First-principles data

r²SCAN gives Heusler MnCoGa2 [Fm-3m] a density of 8.15 g/cm3, a cohesive energy (E_coh) of 3.54 eV/atom and a DOS at the Fermi level of 0.31 per eV per atom.